DFT results

We ran r2SCAN+SOC on ordered Sn0.125Ge0.6875Si0.1875 (Pm, #6) (remark: doubtful: it includes the strain energy of another functional's geometry) and found that its formation energy is 0.05 eV per atom.

When ZrTeS4 (P2/m, #10) is calculated with rVV10, the formation energy is -0.86 eV per atom.

We ran BEEF-vdW on ordered Sn0.5Si0.5 (P2_1, #4) (remark: doubtful: it includes the strain energy of another functional's geometry) and found that its formation energy is 0.28 eV per atom.

We ran HSE06 hybrid DFT on Nb3CN2 (P2_1, #4) (remark: doubtful: it includes the strain energy of another functional's geometry) and found that its formation energy is -1.05 eV per atom.

We ran DFT (PBEsol) on SrGaAlSe4 (P4/nbm, #125) and found that its formation energy is -1.15 eV per atom.

We ran r2SCAN meta-GGA on Y2ScAlN4 (I-4) and found that its formation energy is -1.61 eV per atom.

When CdNbVO6 (Amm2, #38) is calculated with WC (remark: doubtful: it includes the strain energy of another functional's geometry), the formation energy is -2.13 eV per atom.

When KLaYMnO5 (Imm2, #44) is calculated with HSE06 hybrid DFT, the formation energy is -2.75 eV per atom.